First-principles data

crystal & symmetry & functional & result \\
\hline
C8H9NO4S & P-1, #2 & r²SCAN+rVV10 & N 2p orbital occupancy per atom 3.9; centre of gravity of the occupied N 2p states with respect to the top of the valence band -5.59 eV; S 3p orbital occupancy per atom 1.5; centre of gravity of the occupied S 3p states with respect to the top of the valence band -7.25 eV \\
C9H8Br2O3 & P21, #4 & r²SCAN+rVV10 & C 2p orbital occupancy per atom 2.6; centre of gravity of the occupied C 2p states with respect to the top of the valence band -5.12 eV; H 1s orbital occupancy per atom 0.6; centre of gravity of the occupied H 1s states with respect to the top of the valence band -5.26 eV; O 2p orbital occupancy per atom 4.5; centre of gravity of the occupied O 2p states with respect to the top of the valence band -3.81 eV \\
KAg2 & P63/mmc, #194 & r2SCAN & K 3p orbital occupancy per atom 6.0; DOS-weighted average of E − EF over occupied K 3p states -15.33 eV; Ag 4d orbital occupancy per atom 9.9; DOS-weighted average of E − EF over occupied Ag 4d states -4.79 eV \\
La2ScSnO & P4/mmm, #123 & r2SCAN & La 5d orbital occupancy per atom 2.2; DOS-weighted average of E − EF over occupied La 5d states -2.10 eV; La 4f orbital occupancy per atom 0.2; DOS-weighted average of E − EF over occupied La 4f states -1.87 eV; Sc 3d orbital occupancy per atom 1.6; DOS-weighted average of E − EF over occupied Sc 3d states -1.77 eV \\
MnRh3Pt & P21/m, #11 & r2SCAN & Mn 3d orbital occupancy per atom 5.5; DOS-weighted average of E − EF over occupied Mn 3d states -3.01 eV; Rh 4d orbital occupancy per atom 8.2; DOS-weighted average of E − EF over occupied Rh 4d states -2.90 eV; Pt 5d orbital occupancy per atom 8.9; DOS-weighted average of E − EF over occupied Pt 5d states -3.75 eV \\
BaAu3Ga & P4/nmm, #129 & r2SCAN & Ga 4p orbital occupancy per atom 2.8; DOS-weighted average of E − EF over occupied Ga 4p states -3.09 eV \\
Cu7Ag & Cmmm, #65 & r2SCAN & Cu 3d orbital occupancy per atom 9.8; DOS-weighted average of E − EF over occupied Cu 3d states -2.91 eV; Ag 4d orbital occupancy per atom 9.8; DOS-weighted average of E − EF over occupied Ag 4d states -5.50 eV \\
C24H24MnN2O8 & P-1, #2 & r²SCAN+rVV10 & C 2p orbital occupancy per atom 2.6; centre of gravity of the occupied C 2p states with respect to the top of the valence band -6.34 eV; O 2p orbital occupancy per atom 4.9; centre of gravity of the occupied O 2p states with respect to the top of the valence band -5.17 eV \\
Sc2CuAuC & P4/mmm, #123 & r2SCAN & C 2p orbital occupancy per atom 3.7; DOS-weighted average of E − EF over occupied C 2p states -3.18 eV \\
Mg8Cu2In & C2/m, #12 & r2SCAN & Cu 3d orbital occupancy per atom 9.9; DOS-weighted average of E − EF over occupied Cu 3d states -3.43 eV; In 5s orbital occupancy per atom 1.7; DOS-weighted average of E − EF over occupied In 5s states -5.69 eV; In 5p orbital occupancy per atom 3.7; DOS-weighted average of E − EF over occupied In 5p states -2.44 eV \\
LaPd3Si & P4mm & r2SCAN & La 5d orbital occupancy per atom 1.9; DOS-weighted average of E − EF over occupied La 5d states -2.95 eV; La 4f orbital occupancy per atom 0.2; DOS-weighted average of E − EF over occupied La 4f states -2.41 eV; Pd 4d orbital occupancy per atom 9.3; DOS-weighted average of E − EF over occupied Pd 4d states -3.53 eV \\
C15H14O4 & P-1, #2 & r²SCAN+rVV10 & C 2p orbital occupancy per atom 2.8; centre of gravity of the occupied C 2p states with respect to the top of the valence band -4.16 eV; H 1s orbital occupancy per atom 0.6; centre of gravity of the occupied H 1s states with respect to the top of the valence band -5.17 eV; O 2p orbital occupancy per atom 4.7; centre of gravity of the occupied O 2p states with respect to the top of the valence band -3.50 eV \\